Computed values

At the HSE06 level, the columbite-type magnesium metavanadate(010) surface (2 O termination above 2 O, 2 O and MgV2, from the bulk band edges) shows an electron affinity of 5.64 eV.
At the PBE0 level, the zinc–zinc complex (Zn_Sn–Zn_Sn) in tetragonal rutile tin(IV) oxide (remark: the host may rearrange around Zn_Sn–Zn_Sn(+2)) shows a binding energy E_b ((Zn_Sn–Zn_Sn)^•• from Zn_Sn^• + Zn_Sn^•, isolated defects minus complex) of 1.06 eV.
According to r2SCAN, a neutral vacant tantalum site (Va_Ta) in O11 Sr1 Ta4 [No. 182] (Wyckoff position 6g (0.64, 0, 0), Ta-rich limit) has an E_f (unrelaxed) of 20.58 eV and a Δμ_tot of 1 Bohr magnetons.
At the r2SCAN+rVV10 level, a neutral Ba vacancy in Ba2S3 [I41md] (site 4a at 0 0 0.4, Ba-rich) shows a Δμ_tot of 0.0 Bohr magnetons.
At the r2SCAN level, the Cu2 Ni1 Zn1(100) surface [No. 123] (NiCu termination above CuZn) shows a vacuum work function of 4.74 eV.
According to PBE0, the vacancy–vacancy complex (Va_N–Va_Si) in beta-trisilicon tetranitride [No. 176] (remark: v_Si can rearrange into a lower defect) has a binding energy E_b ((Va_N–Va_Si)^•• from Va_N^•• + Va_Si^×, isolated defects minus complex) of 3.88 eV, a binding energy E_b ((Va_N–Va_Si)^• from Va_N^• + Va_Si^×, isolated defects minus complex) of 3.55 eV, a binding energy E_b ((Va_N–Va_Si)^× from Va_N^• + Va_Si′, isolated defects minus complex) of 3.78 eV, a binding energy E_b ((Va_N–Va_Si)′ from Va_N^• + Va_Si′′, isolated defects minus complex) of 4.15 eV and a binding energy E_b ((Va_N–Va_Si)′′′ from Va_N′ + Va_Si′′, isolated defects minus complex) of 5.20 eV.
According to r2SCAN, the (100) surface of SrPt4Ag [F-43m] (ending in half a plane of Ag over 2 Pt) has a scalar surface stress ½ Tr f (positive if tensile) of 1.0 N/m.
According to HSE06, the Ag5 Bi1 O4(10-1) surface [No. 14] (half a layer of Ag termination above O, O, Ag2Bi, Ag2O4, Ag2Bi, O, O, 4 Ag and O, from the bulk band edges) has an electron affinity of 3.02 eV.
At the r2SCAN level, a neutral vacant vanadium site (Va_V) in copper(II) metavanadate [No. 2] (V-rich conditions) shows an E_f (unrelaxed) of 16.58 eV and a Δμ_tot of -1 Bohr magnetons.
At the r2SCAN+rVV10 level, chromium disulfide [No. 166] shows a monolayer total magnetic moment of 2.1 μB per formula unit, a layer thickness between outermost atomic planes of 2.76 Å, a relaxation strain of the exfoliated layer of -6.3 %, a repeat distance per layer in the bulk of 5.07 Å and a shortest interatomic distance between layers of 2.63 Å.
At the r2SCAN+rVV10 level, a (101) slab of potassium hexabromostannate(IV) [No. 128] (Br termination above KBr) shows a scalar surface stress ½ Tr f (positive if tensile) of 0.0 N/m.
According to r2SCAN with HSE06 band edges, interstitial magnesium (Mg_i) in bridgmanite (magnesium metasilicate) (remark: further charges may be stable) has a PL FWHM (300 K, hole capture, initial charge +1) of 1.02 eV.
According to r2SCAN with HSE06 band edges, copper on the mercury site (Cu_Hg) in stannite Cu2HgGeS4 [No. 121] (defect formation energy minimized over growth conditions) has an E_form (E_F at midgap) of 0.30 eV.
According to r2SCAN, the Ba1 La1 Pd4 Sn2(10-11) surface [No. 187] (Pd termination above La and, on the other side, Pd termination above Sn) has a mean specific surface energy of 0.98 J m-2 and a tensile surface stress averaged over both faces and all in-plane directions of 0.5 N/m.
At the r2SCAN level, the L12 scandium trialuminide(110) surface [No. 221] (half a layer of Al termination above ScAl) shows an E_surf of 1.56 J m-2.
At the HSE06 level, the Cd1 Cu2 Ge1 S2 Se2(101) surface [No. 5] (CuS termination above CdGeSe2, from the bulk band edges) shows a VBM depth below vacuum of 5.81 eV.